Calculated properties

According to HSE06, a germanium-vacancy complex (Ge_Si–v_Si) in diamond cubic elemental silicon (charge -1, spin 3/2, about C3v symmetry, nucleus: Si with 4 Si at 2.36 to 2.37 Å, 6.54 Å from the atom with the most spin, mean of 3 alike) (remark: the ground state is unsure; the isotropic part lacks core polarization) has a Si-29 contact hyperfine constant of -6.66 MHz and an anisotropic ²⁹Si hyperfine constant b (A∥ = a + 2b) of -1.25 MHz.
According to PBEsol on HSE06 geometries, a defect pair of interstitial carbon and interstitial oxygen (C_i–O_i) in 4H-carborundum (4H polytype, charge -1, spin 1/2, about Cs symmetry, nucleus: Si with 4 C at 1.83 to 1.89 Å, 2.61 Å from the atom with the most spin, mean of 2 alike) (remark: the isotropic part lacks core polarization) has a Si-29 contact hyperfine constant of -103 MHz and an anisotropic ²⁹Si hyperfine constant b (A∥ = a + 2b) of -7.49 MHz.